Q: What does HSE give for BaGaB4O8(OH)·H2O in P-1?
A: The electronic permittivity is 2.55, the refractive index is 1.60, the birefringence is 0.074, the reflectance below the gap is 0.053 and the electronic polarisability is 16.7 Å³ per formula unit.

Q: What does r²SCAN give for BaY2ZnO5 in Pnma?
A: The mean phonon frequency (Ba) is 98 cm-1, the mean phonon frequency (Y) is 198 cm-1, the mean phonon frequency (Zn) is 197 cm-1 and the mean phonon frequency (O) is 370 cm-1.

Task: estimate the r²SCAN result for BaAl2(P2O7)2 in P-1, #2.
Answer: mean on site force constant (Ba) 93 N/m, mean on site force constant (Al) 307 N/m, mean on site force constant (P) 1064 N/m and mean on site force constant (O) 393 N/m

Q: What does r²SCAN give for Sr7CaRh2O12 in R32, #155?
A: The net magnetic moment is 0.09 μB/atom.

Task: estimate the r2SCAN+rVV10 result for As2P in C2/m (at 300 K).
Answer: frequency below which heat is carried (50%) 53 cm-1 and frequency below which heat is carried (90%) 123 cm-1

Task: estimate the r²SCAN result for Sr3YIrO6 in R-3c.
Answer: band edge's slope at 300 K (conduction edge at a fixed lattice) -0.56 meV/K, band edge's zero point shift (conduction edge at a fixed lattice) -276 meV and band edge's shift at 300 K (conduction edge at a fixed lattice) -361 meV

Task: estimate the r²SCAN result for Cu2GaBSe4 in I-4, #82 (600 K).
Answer: cubic forces at classical thermal displacements percent of harmonic 26, four phonon percent of heat carrying phonons scattering 16 and tunnelling percent of conductivity 8

Task: estimate the r2SCAN+U result for Ca2MnRhO6 in P21/m.
Answer: nearest neighbours (Mn–O) 1.92 Å, nearest neighbours (Rh–O) 1.96 Å and nearest neighbours (Ca–O) 2.28 Å

Q: What does r2SCAN+SOC give for conduction-band electrons in rhombohedral pyrochlore La3Zn2Sb3O14?
A: The Seebeck coefficient at 900 K (doping 1e+18 per cm³) is -515 μV/K, the Seebeck coefficient at 900 K (doping 1e+19 per cm³) is -319 μV/K and the Seebeck coefficient at 900 K (doping 1e+20 per cm³) is -142 μV/K.

Q: What does r²SCAN give for Ca2ZnAsN in P2_1/m, #11?
A: The static dielectric constant is 16.7.

Task: estimate the r²SCAN result for AgMgCr4Se8 in F-43m, #216 (300 K).
Answer: cubic forces at classical thermal displacements percent of harmonic 19, four phonon percent of heat carrying phonons scattering 8 and tunnelling percent of conductivity 3

Task: estimate the HSE06+SOC result for p-type carriers in Ba2LaInO5 in Cmc2_1, #36.
Answer: Seebeck coefficient at 900 K (doping 1e+18 per cm³) 809 μV/K, Seebeck coefficient at 900 K (doping 1e+19 per cm³) 611 μV/K, Seebeck coefficient at 900 K (doping 1e+20 per cm³) 413 μV/K and Seebeck coefficient at 900 K (doping 1e+21 per cm³) 219 μV/K

Q: What does r²SCAN give for KNa2GaO3 in Pnma?
A: The rms displacement along one axis at 0 K (K) is 0.063 Å, the rms displacement along one axis at 0 K (Na) is 0.066 Å, the rms displacement along one axis at 0 K (Ga) is 0.038 Å and the rms displacement along one axis at 0 K (O) is 0.064 Å.

Q: What does r2SCAN and r2SCAN+rVV10 give for Rb2P3 in Fmmm, #69?
A: The highest polar longitudinal frequency is 510 cm-1.

Q: What does r²SCAN give for Y3MnAlS7 in P6_3, #173 (300 K)?
A: The cubic forces at classical thermal displacements percent of harmonic is 18, the four phonon percent of heat carrying phonons scattering is 5 and the tunnelling percent of conductivity is 15.

Task: estimate the r²SCAN result for Ba3MgRu2O9 in P6_3/mmc, #194.
Answer: highest phonon frequency 766 cm-1, mean phonon frequency 315 cm-1, Debye temperature of the mean phonon frequency 604 K, widest phonon gap 30 cm-1, zero point energy 58.6 meV/atom and isochoric specific heat at 298 K 0.384 J/(g K)